[transition-state theory on r2SCAN+rVV10] α-cristobalite SiO2(101) with 4.9 single silanols per nm², etch step (*O)3Si(SH) + HF(g) + H2O(g) → (*O)3SiF + H2O(g) + H2S(g) (HF replacing SH, with H2O as the proton's relay), 1.63 nm² cell (remark: this method missed its lab check on barriers): log10 of the forward rate constant (s⁻¹) at 25 °C, starting from the adsorbed reactant = -7.9, log10 of the forward rate constant (s⁻¹) at 250 °C, starting from the adsorbed reactant = 0.5, log10 of the forward rate constant (s⁻¹) at 600 °C, starting from the adsorbed reactant = 5.0
[transition-state theory on RPBE//r2SCAN+rVV10] F/NH-terminated a-Si3N4 (4.3 F/nm², 4.3 NH/nm²), etch step (*N)2(*NH)SiF + HF(g) + NH3(g) → (*N)(*NH)SiF2 + *NH + NH3(g) (HF breaking the Si-N back bond (to *N), with NH3 as the proton's relay), attack on the 1.84 Å bond of the Si with pre-reaction bonds to F (1.59 Å) and N (1.69, 1.80, 1.84 Å), in a cell of 1.16 nm² (remark: r2SCAN+rVV10 missed its lab check on barriers; its edge-sharing tetrahedra may be unusually reactive; one patch of a glass that a learned potential made; one site of one small amorphous model; the surface is metastable, as it has a lower form; this method's largest rise lies between other states): log10 of the forward rate constant (s⁻¹) at 25 °C, starting from the adsorbed reactant = 2.7, log10 of the forward rate constant (s⁻¹) at 250 °C, starting from the adsorbed reactant = 6.9, log10 of the forward rate constant (s⁻¹) at 600 °C, starting from the adsorbed reactant = 9.1